Calculated properties

- rhombohedral Na2ZnV3O8 (R-3m): PBE+U unit cell dimension a 6.056 Å, unit-cell edge length c 15.74 Å
- hexagonal Mn3Ir (P6_3/mmc): DFT-PBEsol unit cell dimension a 5.107 Å, unit-cell edge length c 3.996 Å, ρ 13.14 g/cm³, mean NN distance 2.435 Å, shortest Mn nearest-neighbour distance 2.401 Å, longest Mn bond length in the first coordination shell 2.706 Å [measured: Mn3Ir (L12 (AuCu3 type), Pm-3m): density 11070 kg/m³]
- GaB2PAs2 (P3m1): DFT (r2SCAN) unit cell dimension a 3.536 Å, unit-cell edge length c 8.760 Å, ρ 4.766 g/cm³, mean NN distance 2.077 Å
- InAl2PAs2 (Imm2): DFT (r2SCAN) unit cell dimension a 4.051 Å, b 4.068 Å, unit-cell edge length c 17.27 Å, ρ 4.079 g/cm³, mean NN distance 2.454 Å
- orthorhombic Na2AuP (Cmcm), +0.5% uniaxial deformation along [001]: DFT-PBE unit cell dimension a 8.752 Å, b 6.769 Å, unit-cell edge length c 5.994 Å, ρ 5.123 g/cm³, mean NN distance 2.671 Å, shortest P nearest-neighbour distance 2.407 Å
- rhombohedral GeSi9 (R3m), -1.5% equibiaxial strain in (0001): DFT (LDA) unit cell dimension a 3.784 Å, unit-cell edge length c 47.33 Å, ρ 2.762 g/cm³, mean NN distance 2.328 Å, shortest Si nearest-neighbour distance 2.325 Å, longest Si bond length in the first coordination shell 2.380 Å
- orthorhombic Pt2GeSi (Pmn2_1): DFT-PBEsol unit cell dimension a 3.631 Å, b 5.705 Å, unit-cell edge length c 5.998 Å, ρ 13.12 g/cm³, mean NN distance 2.458 Å, shortest Ge nearest-neighbour distance 2.495 Å
- Cr7SbO12 (Cm): PBE+U unit cell dimension a 10.50 Å, b 7.535 Å, unit-cell edge length c 7.515 Å, β (conventional cell) 134.0 degrees
- alpha-Si3N4 (P31c), +1.6% uniaxial deformation along [0001]: DFT-PBEsol unit cell dimension a 7.745 Å, unit-cell edge length c 5.725 Å, ρ 3.133 g/cm³, mean NN distance 1.737 Å, shortest N nearest-neighbour distance 1.733 Å, longest N bond length in the first coordination shell 1.762 Å [measured: unstrained Si3N4 (α hexagonal, P31c): density 3.18 g/cm³ (theoretical density); unstrained Si3N4 (α, P31c): a = 7.759, c = 5.613 Å]
- rhombohedral Zr5C2N3 (R-3m), -2.25% equibiaxial strain in (0001): DFT-PBE unit cell dimension a 3.213 Å, unit-cell edge length c 40.77 Å, ρ 7.139 g/cm³, mean NN distance 2.286 Å, shortest N nearest-neighbour distance 2.272 Å, longest N bond length in the first coordination shell 2.328 Å
- orthorhombic W2MoSi6 (C222), -2.4% equibiaxial strain in (010): DFT (LDA) unit cell dimension a 4.452 Å, b 8.022 Å, unit-cell edge length c 6.411 Å, ρ 9.170 g/cm³, mean NN distance 2.491 Å, shortest Si nearest-neighbour distance 2.484 Å
- tetragonal RbPbI2Br (P4/mmm), 1 GPa: DFT-PBE unit cell dimension a 6.288 Å, unit-cell edge length c 5.857 Å, ρ 4.492 g/cm³, mean NN distance 3.288 Å, shortest I nearest-neighbour distance 3.144 Å, longest I bond length in the first coordination shell 3.144 Å